DFT results

Formula, Space group, Case, Functional, Remark, Result
layered perovskite Sr2RuO4, I4/mmm, "H substituting for O (next to 1 Ru), 1 in 20", DFT (PBEsol), "doubtful: the average over energy may be far from the value at the Fermi level itself, and can even change the other way", density of states within about 0.4 eV of the Fermi energy 0.461 states/eV per atom
Rh8 Sb2 Zr1, "Immm, orthorhombic", "neutral H at an interstitial site (H_i), 33-atom cell", DFT (PBEsol), -, density of states within about 0.4 eV of the Fermi energy 0.764 states/eV per atom
Bi2 In9 Sn1, "P4/mmm, tetragonal", "neutral In-on-Bi antisite (In_Bi), 24-atom cell", HSE06 hybrid DFT, "doubtful: the cells may differ in a second way, such as a distortion that only some of them made, so their differences needn't come from the stated change", density of states within about 0.4 eV of the Fermi energy 0.414 states/eV per atom
gray tin (Sn), -, "Ir substitutional (Ir_Sn), 1 in 32", HISS, -, density of states within about 0.4 eV of the Fermi energy 0.164 states/eV per atom
Cu2InO4, I41/a, "neutral He interstitial, 28-atom cell", r2SCAN+rVV10, -, density of states within about 0.4 eV of the Fermi energy 0.204 states/eV per atom; DOS spin polarization near EF 50.63 %; maximum spin magnetic moment on a single atom 0.561 Bohr magnetons
6H-BaRuO3, "P63/mmc, hexagonal", -, HISS, -, density of states within about 0.4 eV of the Fermi energy 0.197 states/eV per atom
Ti2IrNiCu2Al2, P-4m2, "neutral Ni-on-Cu antisite (site 2 of 2), 32-atom cell", HSE06 hybrid DFT, -, density of states within about 0.4 eV of the Fermi energy 0.431 states/eV per atom
Ga1 Os4 Sn1 W2, "P4/mmm, tetragonal", -, r2SCAN meta-GGA, -, density of states within about 0.4 eV of the Fermi energy 0.667 states/eV per atom
Ba1 Ge1 Mg1, "P4/nmm, tetragonal", -, HSE06 hybrid DFT, -, density of states within about 0.4 eV of the Fermi energy 0.082 states/eV per atom
Hf3MnIr2, P4/mmm, -, DFT (PBEsol), -, density of states within about 0.4 eV of the Fermi energy 0.530 states/eV per atom
C7 Hf6 V1, "C2/m, monoclinic", -, HSE06 hybrid DFT, -, density of states within about 0.4 eV of the Fermi energy 0.168 states/eV per atom
Co4 Fe1 Zr1, "F-43m, cubic", "Zn replacing Fe (Zn_Fe), 1 in 4", HISS, -, density of states within about 0.4 eV of the Fermi energy 0.334 states/eV per atom; DOS spin polarization near EF -9.91 %; net magnetic moment of the simulation cell (spin only) 34.53 Bohr magnetons; maximum spin magnetic moment on a single atom 3.412 Bohr magnetons
purple plague (AuAl2), Fm-3m, "Mg substituting for Al, 12.5% Mg", MS2, doubtful, density of states within about 0.4 eV of the Fermi energy 0.369 states/eV per atom
Au13 Pt2, "P-1, triclinic", -, TASK, -, density of states within about 0.4 eV of the Fermi energy 0.272 states/eV per atom
Cr1 Mn1 Pd6, "P4/mmm, tetragonal", "Zn replacing Mn (Zn_Mn), 1 in 4", r2SCAN+rVV10, -, density of states within about 0.4 eV of the Fermi energy 1.048 states/eV per atom; DOS spin polarization near EF 23.54 %; net magnetic moment of the simulation cell (spin only) 27.17 Bohr magnetons; maximum spin magnetic moment on a single atom 4.296 Bohr magnetons
Cu3 Zr1, "C2/m, monoclinic", -, HISS, -, density of states within about 0.4 eV of the Fermi energy 0.633 states/eV per atom
HfMo3Se2Te6, P3m1, "As substituting for Te (site 5 of 6), 1 in 24", r2SCAN+rVV10, -, density of states within about 0.4 eV of the Fermi energy 0.273 states/eV per atom
NbMoSn4, I4/mcm, -, r2SCAN meta-GGA, -, density of states within about 0.4 eV of the Fermi energy 0.564 states/eV per atom
TiNbCN, I41md, -, vdW-DF3-opt1, -, density of states within about 0.4 eV of the Fermi energy 0.349 states/eV per atom
HfZrNbN3, P-6m2, "neutral N vacancy (next to 3 Nb and 3 Zr), 48-atom cell", HSE06 hybrid DFT, -, density of states within about 0.4 eV of the Fermi energy 0.220 states/eV per atom
B3 C3 Si4 Ti10, "P2/m, monoclinic", -, DFT (PBEsol), -, density of states within about 0.4 eV of the Fermi energy 0.335 states/eV per atom; Ti5C3Si2–Ti5B3Si2 mixing energy (R-3m endmembers as reference) -6.147 meV atom⁻¹
Ag2 Cd5 Mg1 Y8, "I4/mmm, tetragonal", -, DFT (PBEsol), -, density of states within about 0.4 eV of the Fermi energy 0.940 states/eV per atom; Mg3Y4Ag–Cd3Y4Ag mixing energy (P4/mmm endmembers as reference) -1.392 meV atom⁻¹
Zr2Ni2Li, P4/mbm, -, r2SCAN meta-GGA, -, density of states within about 0.4 eV of the Fermi energy 0.714 states/eV per atom
Sr4Pd6Zn2Al7Ga, I-42m, -, BEEF-vdW, -, density of states within about 0.4 eV of the Fermi energy 0.543 states/eV per atom